Compound, Symmetry, Case, Method, Remark, Fermi-contact hyperfine coupling a for silicon-29 [MHz], Axial component b of the ²⁹Si hyperfine tensor (A∥ = a + 2b) [MHz]
diamond cubic Si, "Fd-3m, cubic", "substitutional Pd dopant, charge -1, spin 1/2, about C1 symmetry, nucleus: Si with 4 Si at 2.34 to 2.36 Å, 3.88 Å from the atom with the most spin", DD-PBE0 on HSE06 geometries, "not the lowest state that a search found; the ground state is unsure; rough, as it's sensitive to the k-mesh; the isotropic part lacks core polarization", -26.5, -3.60